## Lu$_{3}$RhO$_{6}$ (space group R-3)
HSE06 with spin-orbit coupling results
HSE06 band-gap energy (SOC included): 3.89 eV
spin splitting at the top of the valence band with the HSE06 hybrid functional: 0.000 meV
VBM k-linear spin-splitting strength (HSE06+SOC): 0.00 eV Å
HSE06 Rashba fraction of the VBM spin texture: 0.00 %
CB-edge spin splitting Δ$_{c}$ from HSE06: 0.000 meV
linear spin-splitting coefficient at the conduction band minimum (HSE06): 0.00 eV Å